Calculations on GeSi2O6 (space group C222) (+1.5% uniaxial strain along [010]) with PBE yield a calculated lowest direct bandgap of 4.328 eV.

With PBEsol, we obtain for Sr2RuNbO6 (space group I4/m) (-1.5% biaxial strain in the (001) plane) a density of states within about 0.2 eV of the Fermi energy of 0.326 states/eV per atom, a DOS spin polarization near EF of -73.79 %, a maximum local spin moment of 0.749 μ_B, a ΔE vs. the undeformed cell of 6.699 meV/atom and a mean in-plane stress σ∥ (positive = tensile) of -5.393 GPa.

With PBE, we obtain for Fe2GaO4 (space group Imma) (-2.4% biaxial strain in the (001) plane) a V/N of 10.5 A^3/atom.

Calculations on ordered NiGe0.5Si0.5 (space group Pmc21) (+3% biaxial strain in the (001) plane) with PET-MAD-S 1.6 (machine-learned potential) yield a ΔE vs. the undeformed cell of 10.62 meV/atom and a mean in-plane stress σ∥ (positive = tensile) of 4.257 GPa.

With MS2, we obtain for Li2NbSe2 (space group Fmm2) (remark: doubtful: it includes the strain energy of another functional's geometry) an E_f of -0.68 eV/atom.

With LDA, we obtain for an atomically thin sheet of TaSnS2Se2 (+1.6% biaxial strain in its plane) an avg. NN distance rNN of 2.501 angstrom, an out-of-plane distance between the outermost atoms of 3.008 angstrom, a shortest S–neighbor distance in the first coordination shell of 2.409 angstrom and a maximum first-shell bond length around sulfur of 2.747 angstrom.

Calculations on LuPb2AsO6 (space group P4/mmm) (at 20 GPa) with r²SCAN yield a lattice constant a of 4.004 angstrom, a unit cell dimension c of 7.566 angstrom, a volumetric mass density of 10.41 g/cm^3, an avg. NN distance rNN of 2.048 angstrom, a maximum first-shell bond length around oxygen of 2.002 angstrom and a (V − V0)/V0 of -10.25 %.

With revTPSS, we obtain for ScInH2F2 (space group R3m) a calculated lowest direct bandgap of 1.610 eV.